Calculations on Cs2Ag2ZnP2 in C2/m with r2SCAN yield an electronic permittivity by r2SCAN of 4.46. With r2SCAN+rVV10, we obtain for Tl2Hg3Se4 in Pnna a net moment of 0.00 μB/atom. With r2SCAN+rVV10, we obtain for KCdAs in P-6m2 a density of 4.22 g/cm³, an energy above competing phases of 54 meV/atom and a cohesive energy of 2.27 eV/atom. With r2SCAN+rVV10, we obtain for InGaS2 in I4/mcm a net moment of 0.00 μB/atom. Calculations on La2CeNiO6 in P4/mmm with PBE yield a net moment of 0.09 μB/atom. Calculations on TlLaSiS4 in P21/m with HSE06 with spin-orbit coupling yield a computed band gap of 3.29 eV. Calculations on KZnAs in P-6m2 with HSE06 yield a net moment of 0.00 μB/atom. Calculations on RbLi2BP2 in I4/mmm with LAK yield a volume of 21.6 Å³/atom. With r2SCAN, we obtain for MnCrS2 in Pnnm an energy of formation of -0.96 eV/atom. Calculations on CaOs3P3 in Fmmm with r2SCAN+rVV10 yield an energy of formation of -0.55 eV/atom. With PBEsol+DMFT at 600 K, paramagnetic, we obtain for CaNiCo3O8 in R-3m (double counting: following, kelvin: 600) a gap of the paramagnet by DMFT of 0.0 eV, a paramagnet's largest lasting local moment along one axis by DMFT of 1.7 μB and a largest instantaneous local moment along one axis by DMFT of 1.79 μB. Calculations on BaSc2Si2O8 in R-3 with r2SCAN yield a computed band gap of 3.28 eV.